Formula  Symmetry  System  Functional  Result
antiperovskite PbSr₃O  -  -  WC  B0 48 GPa
ordered Ge₀.₂₅Si₀.₇₅  P2/m  (001) face, 6.8 Å film, hydrogen-capped  HSE06@PBE  IP 5.01 eV
A15 AlNb₃  Pm3̄n  -  SCAN  DOS within ~0.4 eV of EF 1.204 states/eV per atom
NiCoFe  I4mm  -  DFT (PBEsol)  formation energy per atom 0.01 eV/atom